DFT results

* bare Si(100)-p(2×2) surface with asymmetric dimers, one impact of a neutral 50 eV Ar atom, incident at 55° from the normal, on a line that passes 0.80 Å from Si at the top and 1.31 Å from Si 1.4 Å below the top, slab at 0 K: r2SCAN molecular dynamics (remark: one trajectory, not a mean) maximum depth d_max of Ar below the topmost host atom (negative above it) -0.88 Å, shortest distance reached between the projectile and any silicon atom 1.45 Å, maximum Si recoil energy in the slab 20.73 eV
* (0001) graphite surface, one impact of a neutral 14 eV Ar atom, approach at 45° from perpendicular, extrapolated incoming path passing two first-layer C atoms at 2.00 and 1.01 Å, target temperature 0 K: r2SCAN molecular dynamics (remark: one trajectory, not a mean) maximum depth d_max of Ar below the topmost host atom (negative above it) -1.61 Å, shortest distance reached between the projectile and any carbon atom 2.04 Å, maximum C recoil energy in the slab 1.36 eV